r²SCAN predicts that neutral Hf on the Co site (10-fold site) in HfCoSn (space group P-62c) (simulation box of 36 atoms) (remark: doubtful: this method may have relaxed the cell to another structure than the given one) has a DOS within ~0.4 eV of E_F of 0.430 states/eV per atom. optB88-vdW predicts that Au3In3BiSb2 (space group P3m1) (remark: doubtful) has a DOS within ~0.4 eV of E_F of 0.430 states/eV per atom. PBEsol gives As substituting for Ge in ScGe (space group Cmcm) (12.5% As) a DOS within ~0.4 eV of E_F of 0.483 states/eV per atom. N12 predicts that Mn2CoIn (space group F-43m) (remark: doubtful) has a DOS within ~0.4 eV of E_F of 0.923 states/eV per atom, a degree of spin polarisation around E_F of 16.42 % and a largest atomic spin magnetic moment of 3.247 μB. PBEsol gives Hf2Pt9Sb (space group P4/mmm) a DOS within ~0.4 eV of E_F of 0.406 states/eV per atom. OFR2 predicts that a Pb-on-Ga substitution (5-fold site) in La2Pt4NiGa3 (space group C222) (site fraction 1/9) has a DOS within ~0.4 eV of E_F of 0.628 states/eV per atom. MS0 predicts that neutral Te on the Sb site in SbTe5 (space group P2/m) (simulation box of 48 atoms) has a DOS within ~0.4 eV of E_F of 0.379 states/eV per atom. PBEsol gives a Sc-on-Hf substitution in Hf2V3Rh (space group R-3m) (site fraction 1/8) (remark: doubtful: the average over energy may be far from the value at the Fermi level itself, and can even change the other way) a DOS within ~0.4 eV of E_F of 0.978 states/eV per atom. LDA gives PdCu4 (space group C2/m) a DOS within ~0.4 eV of E_F of 0.316 states/eV per atom. AM05 predicts that Ag3Au3O4 (space group R-3m) has a DOS within ~0.4 eV of E_F of 0.507 states/eV per atom and a mixing enthalpy with respect to R-3m Ag3O2 and R-3m Au3O2 of -4.021 meV per atom. r²SCAN predicts that the neutral Ar interstitial in ScRu2P2 (space group I4/mmm) (simulation box of 25 atoms) has a DOS within ~0.4 eV of E_F of 0.345 states/eV per atom. PBEsol gives a neutral Au vacancy (next to 6 Au and 8 Mg) in Mg4Au3Ge (space group P4/mmm) (32-atom cell) (remark: doubtful) a DOS within ~0.4 eV of E_F of 0.272 states/eV per atom. SCAN+rVV10 gives EuMgAl3 (space group F222) a DOS within ~0.4 eV of E_F of 1.187 states/eV per atom, a degree of spin polarisation around E_F of 79.41 % and a largest atomic spin magnetic moment of 6.608 μB. r²SCAN predicts that the neutral Sn vacancy in Zn2SnAs3 (space group Cc) (simulation box of 36 atoms) has a DOS within ~0.4 eV of E_F of 0.327 states/eV per atom. r2SCAN+D3(BJ) predicts that an As-on-S substitution (site 2 of 3) in WVS3Se (space group Imm2) (site fraction 1/12) has a DOS within ~0.4 eV of E_F of 0.235 states/eV per atom, a degree of spin polarisation around E_F of 15.69 %, a total spin moment per cell of 4.408 μB and a largest atomic spin magnetic moment of 1.102 μB. optB88-vdW predicts that a Ga-on-Si substitution in GeSiCSn (space group Pmc2_1) (site fraction 1/8) has a DOS within ~0.4 eV of E_F of 0.087 states/eV per atom.